With ωB97M-V//r2SCAN+rVV10, we obtain for the reaction Al(THF)* + THF(g) → Al(THF)2* at a top Al atom (originally bonded to 6 F) on α-AlF3(01-12) at its sixfold-coordinated site (1.92 nm² cell) (remark: not checked against measurements; a state may be metastable) a reaction energy of the ligand's uptake of -0.22 eV.

With rev-vdW-DF2//r2SCAN+rVV10, we obtain for the reaction Zr* + CO(g) → Zr(CO)* at the added Zr atom (originally bonded to 6 F) on β-ZrF4(100) with one ZrF4 adunit (1.54 nm² cell) (remark: not checked against measurements) a reaction energy of the ligand's uptake of -0.43 eV.

With HSE06-D3(BJ)//r2SCAN+rVV10, we obtain for the reaction Mg* + en(g) → Mg(en)* (en = ethylenediamine) at a top Mg atom (originally bonded to 5 F) on MgF2(110) (1.58 nm² cell) (remark: not checked against measurements) a reaction energy of the ligand's uptake of -2.61 eV.

With ωB97M-V//r2SCAN+rVV10, we obtain for the reaction Ti(CH3COO)3* + CH3COOH(g) → Ti(CH3COO)4* + H* (on O) at a top Ti atom (originally bonded to 5 O) on adsorbate-free anatase TiO2(101) (1.55 nm² cell) (remark: not checked against measurements; a state may be metastable; the last uptake includes an O atom's return to its site) a reaction energy of the ligand's uptake of -1.28 eV.

Calculations on the reaction Ga* + F* + HBr(g) → GaBr* + HF(g) at a top Ga atom (originally bonded to 5 F) on GaF3(01-12) slab at its fivefold-coordinated site (2.01 nm² cell) with HSE06-D3(BJ)//r2SCAN+rVV10 (remark: not checked against measurements; a state may be metastable) yield a reaction energy of the ligand's uptake of -0.32 eV.

Calculations on the reaction NiCl2(PMe3)* + PMe3(g) → NiCl2(PMe3)2* at a top Ni atom (originally bonded to 5 O) on NiO(100) at zero adsorbate coverage (1.38 nm² cell) with rev-vdW-DF2//r2SCAN+rVV10 (remark: not checked against measurements) yield a reaction energy of the ligand's uptake of -0.85 eV.

With rev-vdW-DF2//r2SCAN+rVV10, we obtain for the reaction Ni* + Cl* + CH3OH(g) → Ni(OCH3)* + HCl(g) at the added Ni atom (originally bonded to 4 Cl) on NiCl2(10-14) with one added NiCl2 unit (1.44 nm² cell) (remark: not checked against measurements; its electronic state is in doubt) a reaction energy of the ligand's uptake of 0.21 eV.

With HSE06-D3(BJ)//r2SCAN+rVV10, we obtain for the reaction Ga* + F* + HNMe2(g) → Ga(NMe2)* + HF(g) at a top Ga atom (originally bonded to 3 N and 3 F) on GaN(0001) at θ(F) = 0.75 ML with respect to top-layer Ga (1.40 nm² cell) (remark: not checked against measurements; the polar slab has an unscreened field) a reaction energy of the ligand's uptake of -0.27 eV.

Calculations on the reaction Hf(SCH3)* + F* + CH3SH(g) → Hf(SCH3)2* + HF(g) at a top Hf atom (originally bonded to 6 F; already out on the surface, 6.3 Å from its lattice site) on fluorinated monoclinic HfO2(-111) surface at a F coverage of 18.3 nm⁻² (in a rebuilt form of the surface, 1.31 nm² cell) with r2SCAN+rVV10 (remark: not checked against measurements; includes a rearrangement of the surface; the surface has many rebuilt forms, and lower ones may exist; the surface is metastable, as it has a lower form) yield a reaction energy of the ligand's uptake of 0.01 eV.

With RPBE//r2SCAN+rVV10, we obtain for the reaction AlCl3* + pyridine(g) → AlCl3(py)* (py = pyridine) at a top Al atom (originally bonded to 3 O) on amorphous Al2O3 with an unpassivated surface (1.11 nm² cell) (remark: not checked against measurements; a state may be metastable; one patch of a glass that a learned potential made) a reaction energy of the ligand's uptake of -0.57 eV.

With HSE06-D3(BJ)//r2SCAN+rVV10, we obtain for the reaction Y* + Hdmae(g) → Y(dmae)* + H* (on O) (dmae = 2-dimethylaminoethoxide) at a top Y atom (originally bonded to 5 O) on clean Y2O3(111), bixbyite (D5_3) structure (1.94 nm² cell) (remark: not checked against measurements; a state may be metastable) a reaction energy of the ligand's uptake of -3.00 eV.

Calculations on the reaction Sc(CF3COO)* + F* + CF3COOH(g) → Sc(CF3COO)2* + HF(g) at a top Sc atom (originally bonded to 5 F) on ScF3(100) slab at its fivefold-coordinated site (1.62 nm² cell) with r2SCAN+rVV10 (remark: not checked against measurements; a state may be metastable; includes a rearrangement of the surface) yield a reaction energy of the ligand's uptake of -0.19 eV.

With HSE06-D3(BJ)//r2SCAN+rVV10, we obtain for the reaction Ni* + F* + SiI4(g) → NiI* + SiFI3(g) at a top Ni atom (originally bonded to 5 F) on (110) facet of NiF2 (1.20 nm² cell) (remark: not checked against measurements) a reaction energy of the ligand's uptake of -0.86 eV.

Calculations on the reaction Sn* + F* + SiBr4(g) → SnBr* + SiFBr3(g) at a top Sn atom (originally bonded to 6 F) on (001) facet of SnF4 (1.65 nm² cell) with HSE06-D3(BJ)//r2SCAN+rVV10 (remark: not checked against measurements) yield a reaction energy of the ligand's uptake of -1.06 eV.

With HSE06-D3(BJ)//r2SCAN+rVV10, we obtain for the reaction Ga(acnac)* + Hacnac(g) → Ga(acnac)2* + H* (on O) (acnac = 4-iminopent-2-en-2-olate) at a top Ga atom (originally bonded to 3 O) on bare β-Ga2O3(010) (1.37 nm² cell) (remark: not checked against measurements; the surface is metastable, as it has a lower form) a reaction energy of the ligand's uptake of -2.11 eV.

Calculations on the reaction Cd* + F* + Ga(NMe2)3(g) → Cd(NMe2)* + GaF(NMe2)2(g) at a top Cd atom (originally bonded to 7 F) on (111) facet of CdF2 (1.50 nm² cell) with rev-vdW-DF2//r2SCAN+rVV10 (remark: not checked against measurements; a state may be metastable) yield a reaction energy of the ligand's uptake of 0.17 eV.

With r2SCAN+rVV10, we obtain for the reaction Mn(acnac)* + Cl* + Hacnac(g) → Mn(acnac)2* + HCl(g) (acnac = 4-iminopent-2-en-2-olate) at a top Mn atom (originally bonded to 5 Cl) on (10-14) facet of MnCl2 (1.58 nm² cell) (remark: not checked against measurements) a reaction energy of the ligand's uptake of 0.35 eV.

With rev-vdW-DF2//r2SCAN+rVV10, we obtain for the reaction Si(CH3COO)2* + CH3COOH(g) → Si(CH3COO)3* + H* (on O) at a top Si atom (originally bonded to 4 O) on amorphous SiO2 bearing 1.4 free OH groups per nm² (1.45 nm² cell) (remark: not checked against measurements; a state may be metastable; another Si also takes a fifth neighbour, which the equation doesn't show; one patch of a glass that a learned potential made; the site is in a strained three-membered ring; the surface is metastable, as it has a lower form) a reaction energy of the ligand's uptake of -0.81 eV.

Calculations on the reaction Sn(tfac)3* + F* + Htfac(g) → Sn(tfac)4* + HF(g) (tfac = trifluoroacetylacetonate) at a top Sn atom (originally bonded to 5 O and 1 F) on fluorinated (110) surface of rutile SnO2 bearing 9.3 F atoms per nm² (1.29 nm² cell) with ωB97M-V//r2SCAN+rVV10 (remark: not checked against measurements; a state may be metastable; crowded by its periodic images; sensitive to the slab's thickness; the last uptake includes an O atom's return to its site) yield a reaction energy of the ligand's uptake of 1.24 eV.

With rev-vdW-DF2//r2SCAN+rVV10, we obtain for the reaction Co(CH3CN)* + CH3CN(g) → Co(CH3CN)2* at the added Co atom (originally bonded to 4 Cl) on CoCl2(10-14) slab with one more CoCl2 unit (1.49 nm² cell) (remark: not checked against measurements) a reaction energy of the ligand's uptake of -0.55 eV.

Calculations on the reaction Pb* + pyridine(g) → Pb(py)* (py = pyridine) at a top Pb atom (originally bonded to 7 F) on β-PbF2 (111) surface (1.35 nm² cell) with r2SCAN+rVV10 (remark: not checked against measurements) yield a reaction energy of the ligand's uptake of -0.64 eV.

With RPBE//r2SCAN+rVV10, we obtain for the reaction Ca* + F* + SiI4(g) → CaI* + SiFI3(g) at a top Ca atom (originally bonded to 7 F) on (111) facet of CaF2 (1.52 nm² cell) (remark: not checked against measurements) a reaction energy of the ligand's uptake of -0.36 eV.